DFT results

Q: What does DFT-PBEsol give for the band of the torsion of OH bonded to Si (one mode per cell) at the reacting site before the step O-H* + Hf(NEtMe)4 → O-Hf(NEtMe)3* + HNEtMe on amorphous SiO2 with 4.1 OH per nm² (1.5 nm² cell) (remark: not checked against measurements; one small patch, and a learned potential made the glass; less sure, as it couples to atoms that were held)?
A: The infrared intensity per cell for polarization perpendicular to the surface is 9.4 km/mol.

Task: estimate the DFT-PBEsol result for the band of the Si-H stretch of SiH2 bonded to Cl and O (2 modes per cell) at the reacting site after the step O-H* + SiH2Cl2 → O-SiH2Cl* + HCl on hydroxylated α-Al2O3(0001) surface with 15.3 bridging OH groups per nm² (computational cell 1.4 nm² in area) (remark: not checked against measurements; the product may have lower forms; rough, from few k-points).
Answer: total in-plane IR intensity per cell (both components added) 350 km/mol

Q: What does DFT-PBEsol give for the band of the Si-H stretch of SiH bonded to three Si (one mode per cell) at the reacting site after the step Si2H6(g) → Si2H5* + H* (at the two atoms of one dimer (bare Si and bare Si)) on bare silicon (001) surface with a 2×1 reconstruction (computational cell 2.4 nm² in area) (remark: not checked against measurements; the product may have lower forms; rough, from few k-points)?
A: The total in-plane IR intensity per cell (both components added) is 9.1 km/mol.

Task: estimate the DFT-PBEsol result for the band of the antisymmetric Mo-F stretch of F bonded to Mo and Ru (one mode per cell) at the reacting site after the step MoF6 → MoF5* + F* on pristine Ru(0001) (computational cell 1.0 nm² in area) (remark: not checked against measurements; the product may have lower forms).
Answer: infrared intensity per cell for polarization perpendicular to the surface 0.0 km/mol

Task: estimate the r2SCAN+rVV10 result for the band of the antisymmetric Hf-O stretch of O bonded to three Hf (mixed with the skeletal bend at Hf bonded to seven O; one mode per cell) at the reacting site after the step O-H* + HfI4 → O-HfI3* + HI on hydroxylated monoclinic HfO2(-111) with terminal and bridging OH densities of 2.3 and 2.3 nm⁻² respectively (computational cell 1.3 nm² in area) (remark: not checked against measurements; the product may have lower forms).
Answer: infrared intensity per cell for polarization perpendicular to the surface 160 km/mol

Task: estimate the DFT-PBEsol result for the band of the rock of NH2 bonded to two Si (one mode per cell) at the reacting site before the step N-MoF5* + N2H4 → N-MoF4(NHNH2)* + HF (earlier: MoF6 binds at N-H and loses F as HF; one surface proton had also moved) on β-Si3N4(0001) surface terminated with 6.0 NH2 and 6.0 NH per nm² (computational cell 1.5 nm² in area) (remark: not checked against measurements; less sure, as it couples to atoms that were held).
Answer: infrared intensity per cell for polarization perpendicular to the surface 0.9 km/mol

Q: What does DFT-PBEsol give for the band of the Si-H stretch of SiH bonded to Cl and two Ge (one mode per cell) at the reacting site before the step Cl* + H* → HCl(g) (with both atoms from the first of two neighbouring top atoms that aren't dimerised (SiH-Cl and SiH-H); each site atom also has an outer H) on otherwise H-covered Ge(001)-2×1, with its top layer of Si (computational cell 2.6 nm² in area) (remark: not checked against measurements; rough, from few k-points)?
A: The total in-plane IR intensity per cell (both components added) is 310 km/mol.

Q: What does DFT-PBEsol give for the band of the O-H stretch of hydrogen-bonded OH2 bonded to Al (the 4th highest in wavenumber of 6 such; one mode per cell) on AlN(0001) surface with 75% of the surface Al sites terminated by OH and 25% by H2O (computational cell 1.0 nm² in area) (remark: not checked against measurements; the slab has an unscreened polarization field; rough, from few k-points)?
A: The total in-plane IR intensity per cell (both components added) is 4200 km/mol.